Task: estimate the transition-state theory on rev-vdW-DF2//r²SCAN+rVV10 result for the reaction O-[C4H12NSi]* + Ru(EtCp)(NC4H4) → O-Ru(NC4H4)* + [C4H12NSi]EtCp (Ru(EtCp)(NC4H4) = (ethylcyclopentadienyl)(pyrrolyl)ruthenium) at a full inhibitor layer of bis(dimethylamino)dimethylsilane (bound by SiMe2(NMe2)2 + H* → SiC4H12N* + C2H7N; 2.1 per nm²) on a-SiO2 (4.1 OH/nm²) (10 Pa gas pressure, 1.45 nm² cell) (remark: not checked against measurements; a higher saddle may lie on the way; from a constrained structure, not a true saddle; one patch of a glass that a learned potential made; the slab has a lower form; with estimated vibrations).
Answer: log10 k_fwd (k_fwd in s⁻¹, adsorbed reactant) at 250 °C -22.8

Q: What does RPBE on rescaled r²SCAN geometries give for B trapped at a vacancy of Co in CoAl (space group Pm-3m) (B next to 8 Al and 6 Co) (remark: not checked against measurements; run without spin, though r2SCAN would give the crystal moments)?
A: The interstitial B–vacancy binding energy without zero-point correction (positive = attractive) is 1.03 eV and the Eb(B–vacancy) for interstitial B (positive = bound, incl. r²SCAN ZPE) is 1.13 eV.